## C<sub>6</sub>H<sub>6</sub>AgNO<sub>2</sub> in P2<sub>1</sub>/c
r²SCAN+rVV10 results
E(VB) − E(VB−1): 0.00 eV